Zr–Bi pair (neutral atoms, isolated), spin treatment: unrestricted, state: lowest found by scalar-relativistic MP2 (remark: unlike r2SCAN's) => excess of α over β electrons at an interatomic distance of 2 Å 1